DFT results

Calculations on an O atom (bonded to 4 Zn; 2.56 Å from the defect) at an O vacancy holding one H (charge -1; as H on metal; the missing O was bonded to 4 Zn; nearest metals Zn at 1.8 Å, Zn at 1.9 Å, Zn at 2.1 Å, Zn at 2.7 Å and Zn at 3.1 Å) in In-Zn-O in the amorphous phase (In:Zn at. ratio 1:5) with DFT (r2SCAN) (remark: such values missed their lab check; a learned potential made the glass; it may ionize in a larger cell; metals trap two of the electrons, and in HSE06 such forms are almost never as stable as charge +1) yield a quadrupole coupling C_Q of ¹⁷O of -1.71 MHz and a field-gradient asymmetry η of 0.88. Calculations on an O atom (bonded to 2 Ga and 2 Zn; 2.44 Å from the defect) at an O vacancy (charge 0; the missing O was bonded to 1 In, 1 Ga and 2 Zn; nearest metals Ga at 1.8 Å, In at 2.3 Å, Zn at 2.5 Å, Zn at 2.5 Å and Zn at 3.2 Å) in amorphous InGaZnO4 with HSE06 on r2SCAN geometries (remark: such values missed their lab check; a learned potential made the glass) yield a quadrupole coupling C_Q of ¹⁷O of 3.13 MHz. Calculations on an O atom (bonded to 1 In, 1 Ga and 2 Zn at 1.90 to 2.16 Å) in amorphous In-Ga-Zn oxide (In:Ga:Zn = 1:2:1) (defect-free, quenched sample 1) with LAK on r2SCAN geometries (remark: such values missed their lab check; a learned potential made the glass) yield a quadrupole coupling C_Q of ¹⁷O of -1.60 MHz. With r2SCAN with semicore states, we obtain for an O atom (bonded to 1 In, 1 Ga and 2 Zn at 1.91 to 2.12 Å) in amorphous In-Ga-Zn oxide (In:Ga:Zn = 3:1:2) (defect-free, quenched sample 3) (remark: such values missed their lab check; a learned potential made the glass) a quadrupole coupling C_Q of ¹⁷O of 2.66 MHz. Calculations on an O atom (bonded to 4 In at 2.06 to 2.28 Å) in amorphous In-Zn oxide (In:Zn = 1:1) (defect-free, quenched sample 2) with HSE06 on r2SCAN geometries (remark: such values missed their lab check; a learned potential made the glass) yield a quadrupole coupling C_Q of ¹⁷O of 1.70 MHz. With HSE06 on r2SCAN geometries, we obtain for an O atom (bonded to 2 Ga and 1 Zn; 2.92 Å from the defect) at an O vacancy (charge 0; the missing O was bonded to 1 In and 2 Ga; nearest metals Ga at 1.3 Å, Ga at 1.7 Å, In at 2.5 Å, Ga at 3.1 Å and Ga at 3.4 Å) in amorphous In-Ga-Zn oxide (In:Ga:Zn = 1:4:1) (remark: such values missed their lab check; a learned potential made the glass; the sign means little, as η is near 1) a quadrupole coupling C_Q of ¹⁷O of 4.68 MHz. With LAK on r2SCAN geometries, we obtain for an O atom (neighbours Ga at 1.91 Å (which has 4 O), In at 2.16 Å (5 O), In at 2.18 Å (6 O), In at 2.33 Å (6 O); 2.5 Å from the defect) at an O vacancy (charge 0; the missing O was bonded to 3 In and 1 Ga; nearest metals In at 2.1 Å, In at 2.1 Å, Ga at 2.2 Å, In at 2.4 Å and In at 2.6 Å) in In-Ga-Zn oxide (amorphous, 3:1:1 metal atomic ratio) (remark: such values missed their lab check; a learned potential made the glass; it may ionize in a larger cell) a quadrupole coupling C_Q of ¹⁷O of 2.18 MHz and a field-gradient asymmetry η of 0.38. Calculations on an O atom (bonded to 3 In and 1 Zn at 1.89 to 2.44 Å) in In-Ga-Zn oxide (amorphous, 3:2:1 metal atomic ratio) (defect-free, quenched sample 2) with HSE06 on r2SCAN geometries (remark: such values missed their lab check; a learned potential made the glass) yield a quadrupole coupling C_Q of ¹⁷O of 4.02 MHz. With DFT (r2SCAN), we obtain for an O atom (bonded to 2 In, 1 Ga and 1 Zn at 2.04 to 2.15 Å) in amorphous In-Ga-Zn oxide (In:Ga:Zn = 2:2:1) (defect-free, quenched sample 1) (remark: such values missed their lab check; a learned potential made the glass; the sign means little, as η is near 1) a quadrupole coupling C_Q of ¹⁷O of 3.20 MHz and a field-gradient asymmetry η of 0.90. Calculations on an O atom (bonded to 1 In, 2 Ga and 1 Zn at 1.93 to 2.21 Å) in In-Ga-Zn oxide (amorphous, 1:3:2 metal atomic ratio) (defect-free, quenched sample 3) with r2SCAN with semicore states (remark: such values missed their lab check; a learned potential made the glass; the sign means little, as η is near 1) yield a quadrupole coupling C_Q of ¹⁷O of -2.71 MHz. Calculations on an O atom (bonded to 3 In; 3.82 Å from the defect) at an O vacancy (charge +2; the missing O was bonded to 4 In; nearest metals In at 2.5 Å, In at 2.6 Å, In at 2.6 Å, In at 2.8 Å and In at 3.3 Å) in a-In$_{2}$O$_{3}$ with LAK on r2SCAN geometries (remark: such values missed their lab check; a learned potential made the glass) yield a quadrupole coupling C_Q of ¹⁷O of -1.87 MHz. Calculations on an O atom (bonded to 1 In, 1 Ga and 2 Zn at 1.86 to 2.24 Å) in amorphous In-Ga-Zn oxide (In:Ga:Zn = 5:1:6) (defect-free, quenched sample 3) with HSE06 on r2SCAN geometries (remark: such values missed their lab check; a learned potential made the glass) yield a quadrupole coupling C_Q of ¹⁷O of -4.08 MHz. With LAK on r2SCAN geometries, we obtain for an O atom (bonded to 2 In and 1 Ga at 1.91 to 2.14 Å) in In-Ga-Zn oxide (amorphous, 2:1:1 metal atomic ratio) (defect-free, quenched sample 3) (remark: such values missed their lab check; a learned potential made the glass) a quadrupole coupling C_Q of ¹⁷O of 5.86 MHz. Calculations on an O atom (bonded to 1 Ga and 2 Zn; 3.12 Å from the defect) at an O vacancy (charge 0; the missing O was bonded to 1 Ga and 3 Zn; nearest metals Zn at 1.3 Å, Zn at 1.6 Å, Zn at 1.8 Å, Ga at 2.3 Å and Zn at 3.3 Å) in Ga-Zn-O in the amorphous phase (Ga:Zn at. ratio 1:5) with HSE06 on r2SCAN geometries (remark: such values missed their lab check; a learned potential made the glass) yield a quadrupole coupling C_Q of ¹⁷O of 3.83 MHz. Calculations on an O atom (bonded to 1 In, 1 Ga and 2 Zn; 3.83 Å from the defect) at an O vacancy (charge +2; the missing O was bonded to 1 In, 2 Ga and 1 Zn; nearest metals Zn at 2.3 Å, In at 2.6 Å, Ga at 2.8 Å, Ga at 2.9 Å and Ga at 3.1 Å) in In-Ga-Zn oxide (amorphous, 1:3:6 metal atomic ratio) with DFT (r2SCAN) (remark: such values missed their lab check; a learned potential made the glass) yield a quadrupole coupling C_Q of ¹⁷O of 3.74 MHz and a field-gradient asymmetry η of 0.38. Calculations on an O atom (bonded to 1 In, 1 Ga and 2 Zn at 1.88 to 2.24 Å) in In-Ga-Zn oxide (amorphous, 5:1:3 metal atomic ratio) (defect-free, quenched sample 1) with LAK on r2SCAN geometries (remark: such values missed their lab check; a learned potential made the glass) yield a quadrupole coupling C_Q of ¹⁷O of -2.98 MHz. Calculations on an O atom (bonded to 2 Ga and 2 Zn; 2.89 Å from the defect) at interstitial H (charge -1; as H on metal; nearest metals Zn at 1.7 Å, In at 1.9 Å, Zn at 3.2 Å, Ga at 3.3 Å and Ga at 3.3 Å) in In-Ga-Zn oxide (amorphous, 1:1:2 metal atomic ratio) with HSE06 on r2SCAN geometries (remark: such values missed their lab check; a learned potential made the glass; usually not the lowest form at this charge) yield a quadrupole coupling C_Q of ¹⁷O of 3.56 MHz. Calculations on an O atom (bonded to 1 In, 1 Ga and 2 Zn; to 1 In, 1 Ga and 1 Zn without the defect; 3.52 Å from the defect) at interstitial H (charge +1; as a hydroxyl; nearest metals Ga at 2.3 Å, Ga at 2.5 Å, Zn at 2.7 Å, Ga at 3.3 Å and In at 3.3 Å) in In-Ga-Zn oxide (amorphous, 2:1:2 metal atomic ratio) with HSE06 on r2SCAN geometries (remark: such values missed their lab check; a learned potential made the glass; includes a lasting rearrangement of the glass) yield a quadrupole coupling C_Q of ¹⁷O of -2.41 MHz. With LAK on r2SCAN geometries, we obtain for an O atom (bonded to 2 In and 1 Ga at 1.84 to 2.13 Å) in In-Ga-O in the amorphous phase (In:Ga at. ratio 3:1) (defect-free, quenched sample 1) (remark: such values missed their lab check; a learned potential made the glass) a quadrupole coupling C_Q of ¹⁷O of 3.64 MHz. With DFT (r2SCAN), we obtain for an O atom (bonded to 1 Ga and 2 Zn at 1.82 to 1.96 Å) in Ga-Zn-O in the amorphous phase (Ga:Zn at. ratio 2:1) (defect-free, quenched sample 1) (remark: such values missed their lab check; a learned potential made the glass) a quadrupole coupling C_Q of ¹⁷O of -4.43 MHz and a field-gradient asymmetry η of 0.89. With r2SCAN with semicore states, we obtain for an O atom (bonded to 4 Ga at 1.90 to 2.11 Å) in a-Ga$_{2}$O$_{3}$ (defect-free, quenched sample 1) (remark: such values missed their lab check; a learned potential made the glass) a quadrupole coupling C_Q of ¹⁷O of 1.83 MHz. With DFT (r2SCAN), we obtain for an O atom (bonded to 3 In and 1 Ga; 3.22 Å from the defect) at interstitial H (charge -1; as a hydroxyl; nearest metals Ga at 2.5 Å, Zn at 2.7 Å, In at 2.7 Å, Zn at 3.1 Å and In at 3.2 Å) in amorphous In-Ga-Zn oxide (In:Ga:Zn = 4:1:1) (remark: such values missed their lab check; a learned potential made the glass; it may ionize in a larger cell; metals trap two of the electrons, and in HSE06 such forms are almost never as stable as charge +1) a quadrupole coupling C_Q of ¹⁷O of -2.60 MHz and a field-gradient asymmetry η of 0.64. With HSE06 on r2SCAN geometries, we obtain for an O atom (bonded to 4 In at 2.19 to 2.27 Å) in In-Zn-O in the amorphous phase (In:Zn at. ratio 5:1) (defect-free, quenched sample 1) (remark: such values missed their lab check; a learned potential made the glass) a quadrupole coupling C_Q of ¹⁷O of 1.32 MHz. With r2SCAN with semicore states, we obtain for an O atom (bonded to 1 In and 3 Zn at 2.02 to 2.11 Å) in amorphous In-Ga-Zn oxide (In:Ga:Zn = 1:1:4) (defect-free, quenched sample 1) (remark: such values missed their lab check; a learned potential made the glass) a quadrupole coupling C_Q of ¹⁷O of -3.41 MHz.